First-principles data

crystal & symmetry & method & bulk modulus B [GPa] \\
\hline
Al2 As1 In2 P2 Sb1 & Pmm2, #25 & r2SCAN+D3(BJ)-ATM & 69 \\
Al4 In1 & I4/mmm, #139 & PET-OMat-S (machine-learned potential) & 59 \\
Ge1 O4 Ti1 & Pmmm, #47 & r2SCAN meta-GGA & 239 \\
Zn3CdO4 & P-43m & SevenNet-l3i5 (machine-learned potential) & 122 \\
Bi3 Br4 S4 Sb1 & Pm, #6 & PET-OMat-S+D3(BJ) (machine-learned potential) & 24 \\
Cu3Ir & Pm-3m & DFT (PBEsol) & 217 \\
Fe1 W3 & Fm$\bar{3}$m, #225 & MACE-MPA-0 (machine-learned potential) & 275 \\
HfTh3Pd12 & P-3m1 & MACE-MPA-0 (machine-learned potential) & 157 \\
zinc silicon nitride & R3m, #160 & PBE+D3(BJ) & 180 \\
CuAu-I AlInAs$_2$ & - & PET-OMAD-S (machine-learned potential) & 60 \\
Al4Sb2AsP & P-42m & DFT (PBE) & 60 \\
Ge2 Nb1 Si2 Ti1 & C2, #5 & SevenNet-0 (machine-learned potential) & 139 \\